Calculated properties

NbOCl2 (space group C2/m, no. 12) by PBE → enthalpy of formation -1.85 eV/atom [experiment: NbOCl2 (C2): formation enthalpy -2.007 eV/atom (298 K)]
Co2SeS3 (space group P21), transition: Curie by PBE linear response, Monte Carlo → Curie temperature from linear-response exchange parameters 359 K